DFT results

TaCoAl2 in P4/mmm, neutral Al-on-Co antisite, 32-atom cell, from the pure elements | LAK (remark: doubtful: it includes the strain energy of another functional's geometry) | formation energy 1.2 eV
Ti6PdIn in Pm-3, neutral titanium-on-palladium antisite (Ti(Pd)), supercell size: 32 atoms, reference: pure elements | DFT-PBEsol | formation energy 2.2 eV
elpasolite-type K2LiFeF6, neutral lithium monovacancy (V(Li)), supercell size: 40 atoms, reference: pure elements | DFT-HSE06 (remark: doubtful: it includes the strain energy of another functional's geometry) | formation energy 7.2 eV
Cs2AgCl3 in Pnma, neutral H interstitial, 48-atom cell, from the pure elements | r2SCAN+D3(BJ) (remark: doubtful: it includes the strain energy of another functional's geometry) | formation energy 1.5 eV
barium disilicide (BaSi2) in P6/mmm, neutral sulfur interstitial (S(i)), supercell of 36 atoms, under barium-rich conditions | DFT (LDA) (remark: doubtful: it includes the strain energy of another functional's geometry) | formation energy -0.1 eV
MgCdSn4O6 in Cm, neutral oxygen monovacancy (V(O)) (next to 1 Mg and 3 Sn), supercell size: 36 atoms, reference: pure elements | r2SCAN+D3(BJ) | formation energy 4.7 eV
Pt2CuAl in I4/mmm, neutral platinum monovacancy (V(Pt)), supercell size: 32 atoms, reference: pure elements | r2SCAN-L (remark: doubtful: it includes the strain energy of another functional's geometry) | formation energy 1.6 eV
MoNi8 in I4/mmm, neutral hydrogen interstitial (H(i)), supercell of 27 atoms, under molybdenum-rich conditions | MACE-MPA-0 (machine-learned potential) | formation energy -0.1 eV